Calculated properties

Q: What does BEEF-vdW give for monoclinic Mg$_2$Cd$_2$STe$_3$ [Cm, No. 8] (-3.6% biaxial strain in the (001) plane)?
A: The E$_{strain}$ is 13.99 meV per atom and the average in-plane stress (tensile positive) is -1.849 GPa.

Q: What does PET-MAD-S 1.6+D3(BJ) (machine-learned potential) give for Ga2AlN3 [P3m1] (+2% uniaxial strain along [0001])?
A: The E$_{strain}$ is 5.320 meV per atom and the uniaxial normal stress (compression negative) is 7.828 GPa.

Task: estimate the CHGNet 0.3.0 (machine-learned potential) result for Cd3HgSb4As4 [R3m] (+1.5% biaxial strain in the (0001) plane) (remark: doubtful: it relaxed to a cell whose proportions differ from the given one's by over 8%).
Answer: E$_{strain}$ 0.489 meV per atom and average in-plane stress (tensile positive) 0.210 GPa

Task: estimate the PBE0-1/3 result for monoclinic CdGeAsSb [Cc, No. 9] (+2% biaxial strain in the (100) plane, other dimensions held).
Answer: E$_{strain}$ 9.450 meV per atom and average in-plane stress (tensile positive) 2.598 GPa

Task: estimate the r2SCAN meta-GGA result for Ta2Nb2AsN3 [Pmm2] (+1.6% biaxial strain in the (001) plane).
Answer: E$_{strain}$ 11.30 meV per atom and average in-plane stress (tensile positive) 8.901 GPa

Q: What does PET-OMAD-S+D3(BJ) (machine-learned potential) give for monoclinic tellurium disulfide [C2, No. 5] (+2.4% biaxial strain in the (100) plane) (remark: doubtful: it relaxed to a cell whose proportions differ from the given one's by over 8%)?
A: The E$_{strain}$ is 6.094 meV per atom and the average in-plane stress (tensile positive) is 1.452 GPa.

Task: estimate the r2SCAN meta-GGA result for rhombohedral Ba$_4$SrTe$_5$ [R$\bar{3}$m, No. 166] (+3.6% uniaxial strain along [0001]).
Answer: E$_{strain}$ 6.033 meV per atom and uniaxial normal stress (compression negative) 1.301 GPa

Task: estimate the CHGNet 0.3.0 (machine-learned potential) result for tetragonal Al$_4$AsS$_3$ [I4/mmm, No. 139] (+1.2% uniaxial strain along [001]).
Answer: E$_{strain}$ 0.958 meV per atom and uniaxial normal stress (compression negative) 1.452 GPa

Task: estimate the r2SCAN+D3(BJ) result for hexagonal gallium monotelluride (-1.2% uniaxial strain along [1-100]).
Answer: E$_{strain}$ 1.036 meV per atom and uniaxial normal stress (compression negative) -0.911 GPa

Task: estimate the Hartree-Fock result for rhombohedral CdZn$_3$O$_4$ [R3m, No. 160] (-2.4% biaxial strain in the (11-20) plane, other dimensions held).
Answer: E$_{strain}$ 15.97 meV per atom and average in-plane stress (tensile positive) -8.370 GPa

Task: estimate the DFT (PBEsol) result for cubic Mg$_4$SSe$_3$ [Pm$\bar{3}$m, No. 221] (-1.5% uniaxial strain along [001]).
Answer: E$_{strain}$ 1.729 meV per atom and uniaxial normal stress (compression negative) -1.912 GPa

Q: What does MS-B86bl give for 2H-YCuO$_2$ [P6$_3$/mmc, No. 194] (+1.6% uniaxial strain along [0001])?
A: The E$_{strain}$ is 2.430 meV per atom and the uniaxial normal stress (compression negative) is 3.511 GPa.

Task: estimate the r2SCAN+D3(BJ)-ATM result for triclinic CaGe$_2$O$_5$ (-1% biaxial strain in the (100) plane).
Answer: E$_{strain}$ 2.211 meV per atom and average in-plane stress (tensile positive) -3.176 GPa

Q: What does HISS give for tetragonal Ti$_4$RuPd [P4/mmm, No. 123] (-1% biaxial strain in the (001) plane)?
A: The E$_{strain}$ is 2.257 meV per atom and the average in-plane stress (tensile positive) is -2.659 GPa.

Task: estimate the r2SCAN+rVV10 result for trigonal HfZrS$_2$Te$_2$ [P$\bar{3}$m1, No. 164] (+1.5% biaxial strain in the (0001) plane) (remark: doubtful).
Answer: E$_{strain}$ 4.532 meV per atom

Q: What does DFT (PBEsol) give for orthorhombic silver aluminium oxide [Pna2$_1$, No. 33] (+4.5% uniaxial strain along [001], other dimensions held)?
A: The E$_{strain}$ is 15.96 meV per atom and the uniaxial normal stress (compression negative) is 8.872 GPa.

Q: What does r2SCAN meta-GGA give for monoclinic RbLiCd$_3$O$_4$ [Cm, No. 8] (+0.5% uniaxial strain along [010])?
A: The E$_{strain}$ is 0.086 meV per atom and the uniaxial normal stress (compression negative) is 0.351 GPa.

Q: What does r2SCAN meta-GGA give for wolframite-type gallium orthotantalate [P2/c, No. 13] (-2.4% biaxial strain in the (001) plane)?
A: The E$_{strain}$ is 15.60 meV per atom and the average in-plane stress (tensile positive) is -10.18 GPa.

Q: What does GFN1-xTB (tight binding) give for orthorhombic cobalt monosilicide [Pnma, No. 62] (-2.4% biaxial strain in the (001) plane) (remark: doubtful: it relaxed to a cell whose proportions differ from the given one's by over 8%)?
A: The E$_{strain}$ is 8.612 meV per atom and the average in-plane stress (tensile positive) is -5.049 GPa.

Task: estimate the non-SCC DFTB (tight binding) result for trigonal carborundum [P3m1, No. 156] (+3% uniaxial strain along [11-20]).
Answer: E$_{strain}$ 11.70 meV per atom and uniaxial normal stress (compression negative) 11.11 GPa

Q: What does MACE-MPA-0 (machine-learned potential) give for tetragonal CuGaCl$_4$ [I$\bar{4}$, No. 82] (+2% biaxial strain in the (001) plane) (remark: doubtful: it relaxed to a cell whose proportions differ from the given one's by over 8%)?
A: The E$_{strain}$ is 0.453 meV per atom and the average in-plane stress (tensile positive) is 0.116 GPa.

Task: estimate the r2SCAN+D3(BJ) result for Mg8SeSTe6 [Pm] (+2% uniaxial strain along [010]).
Answer: E$_{strain}$ 1.460 meV per atom and uniaxial normal stress (compression negative) 0.756 GPa

Task: estimate the DFT (PBEsol) result for tetragonal Cs$_2$MgH$_4$ [I4/mmm, No. 139] (+1.2% biaxial strain in the (100) plane).
Answer: E$_{strain}$ 0.592 meV per atom and average in-plane stress (tensile positive) 0.410 GPa

Q: What does r2SCAN meta-GGA give for yavapaiite-type BaHfP$_2$O$_8$ (+1.5% uniaxial strain along [001], other dimensions held)?
A: The E$_{strain}$ is 1.172 meV per atom and the uniaxial normal stress (compression negative) is 1.655 GPa.

Q: What does DFT (PBEsol) give for tetragonal InAl$_2$BN$_4$ [P$\bar{4}$2m, No. 111] (+3.6% uniaxial strain along [001], other dimensions held)?
A: The E$_{strain}$ is 12.16 meV per atom and the uniaxial normal stress (compression negative) is 10.73 GPa.

Task: estimate the DFT-LDA result for trigonal tellurium [P3$_1$21, No. 152] (+4.5% shear strain between [0001] and [1-100]) (remark: doubtful: it relaxed to a cell whose proportions differ from the given one's by over 8%).
Answer: E$_{strain}$ 10.76 meV per atom and τ$_{shear}$ 2.401 GPa

Task: estimate the r2SCAN meta-GGA result for cubic potassium metatantalate [Pm$\bar{3}$m, No. 221] (-2.4% uniaxial strain along [001]).
Answer: E$_{strain}$ 10.87 meV per atom and uniaxial normal stress (compression negative) -11.83 GPa

Q: What does DFT (PBEsol) give for Cs2SrMg2S4 [C2/m] (+1.6% biaxial strain in the (001) plane, other dimensions held)?
A: The E$_{strain}$ is 3.147 meV per atom and the average in-plane stress (tensile positive) is 1.058 GPa.

Task: estimate the SG4 result for tetragonal TiGeO$_4$ [I$\bar{4}$m2, No. 119] (-2.4% biaxial strain in the (110) plane).
Answer: E$_{strain}$ 10.69 meV per atom and average in-plane stress (tensile positive) -6.295 GPa

Q: What does MACE-MPA-0 (machine-learned potential) give for orthorhombic dicobalt carbide [Pnnm, No. 58] (-1.2% uniaxial strain along [100])?
A: The E$_{strain}$ is 0.653 meV per atom and the uniaxial normal stress (compression negative) is -1.959 GPa.

Task: estimate the PET-OMat-S (machine-learned potential) result for tetragonal Hf$_2$Ge [I4/mcm, No. 140] (+3% uniaxial strain along [100]).
Answer: E$_{strain}$ 9.991 meV per atom and uniaxial normal stress (compression negative) 5.606 GPa

Task: estimate the SCAN+rVV10 result for hexagonal SiGe [P$\bar{6}$m2, No. 187] (+1.2% shear strain between [0001] and [11-20]).
Answer: E$_{strain}$ 0.392 meV per atom and τ$_{shear}$ 0.632 GPa